Computed values

Task: estimate the r2SCAN+rVV10 result for monoclinic ordered SnSe0.5S0.5 (space group Pm, No. 6) ((1,1) superlattice).
Answer: D_calc 5.638 g/cm³, ⟨d_NN⟩ 2.673 Å, cell parameter a 4.356 Å, unit-cell edge length b 4.091 Å, cell length c 6.079 Å and lattice angle β of the conventional cell 108.7 degrees

Q: What does HSE06 hybrid DFT give for orthorhombic In3Ga3P4As2 (space group C222, No. 21) ((1,1) superlattice)?
A: The D_calc is 4.824 g/cm³, the ⟨d_NN⟩ is 2.448 Å, the cell parameter a is 5.728 Å, the unit-cell edge length b is 17.21 Å, the cell length c is 5.779 Å and the average nearest-neighbor distance around In (CN = 4) is 2.558 Å.

Task: estimate the r2SCAN meta-GGA result for rhombohedral V3Cr3Sn2 (space group R32, No. 155) ((1,1) superlattice).
Answer: D_calc 8.022 g/cm³, ⟨d_NN⟩ 2.485 Å, cell parameter a 6.837 Å, cell length c 8.378 Å, average nearest-neighbor distance around V (CN = 14) 2.809 Å and average nearest-neighbor distance around Cr (CN = 14) 2.812 Å

Task: estimate the r2SCAN meta-GGA result for orthorhombic NbNiPt (space group Pmmn, No. 59) ((2,2) superlattice).
Answer: D_calc 13.29 g/cm³, ⟨d_NN⟩ 2.642 Å, cell parameter a 3.813 Å, unit-cell edge length b 8.258 Å, cell length c 5.503 Å and average nearest-neighbor distance around Pt (CN = 12) 2.754 Å

Task: estimate the DFT (PBEsol) result for orthorhombic Au2Ti (space group Cmcm, No. 63).
Answer: D_calc 14.82 g/cm³, ⟨d_NN⟩ 2.786 Å, cell parameter a 3.939 Å, cell length c 4.143 Å and average nearest-neighbor distance around Ti (CN = 12) 2.855 Å

Q: What does r2SCAN meta-GGA give for Na2NbCl2Br4 (space group C2/m)?
A: The D_calc is 3.391 g/cm³, the ⟨d_NN⟩ is 2.564 Å, the cell parameter a is 11.80 Å, the unit-cell edge length b is 7.394 Å, the cell length c is 6.957 Å and the lattice angle β of the conventional cell is 121.4 degrees.

Task: estimate the r2SCAN meta-GGA result for Ti (space group Im-3m).
Answer: D_calc 4.614 g/cm³, ⟨d_NN⟩ 2.818 Å, cell parameter a 3.254 Å and average nearest-neighbor distance around Ti (CN = 8) 2.818 Å
Experiment gives it a density of 4.4 g/cm³ (β, bcc, high-temperature phase) and a = 3.307 Å (β, bcc, above 882 C).

Task: estimate the r2SCAN meta-GGA result for tetragonal ordered Hf0.5Ti0.5Pd3 (space group P4/mmm, No. 123) ((1,1) superlattice).
Answer: D_calc 11.76 g/cm³, ⟨d_NN⟩ 2.761 Å, cell parameter a 3.940 Å, cell length c 7.866 Å, average nearest-neighbor distance around Ti (CN = 12) 2.764 Å and average nearest-neighbor distance around Hf (CN = 12) 2.805 Å